DFT results

formula, space group, case, functional, remark, result
Ti2CN, I41/amd, "F trapped at a vacancy of C, F-Ti coordination number 6, one N leaves its site to form the antisite N_C", r2SCAN, "not checked against measurements; the lowest interstitial has a host atom off its site, which may take a high barrier to reach; in the undisturbed crystal it would dissolve less, bind to vacancies much more strongly and perhaps move faster; the lone vacancy reconstructs, with one N atom moved from its own site to a site of C", interstitial F–vacancy binding energy without zero-point correction (positive = attractive) 5.09 eV; vacancy trapping energy of interstitial fluorine with zero-point correction (positive when trapping is favorable) 5.10 eV
Ta2C, P-3m1, "F trapped at a vacancy of C, fluorine with 6 Ta in its first coordination shell", PBEsol on rescaled r2SCAN geometries, not checked against measurements, "interstitial F–vacancy binding energy without zero-point correction (positive = attractive) 1.16 eV; vacancy trap binding energy for the fluorine interstitial (attraction positive, r2SCAN ZPVE included) 1.22 eV"